Simulation summary

[r²SCAN+rVV10] rhombohedral BiCeOS₂ (space group R-3m, no. 166): net spin moment = 0.00 Bohr magnetons per atom
[DFT-r2SCAN] rhombohedral La₃Si₂ (space group R-3, no. 148), (11-20) face: E_vac − EF = 2.50 eV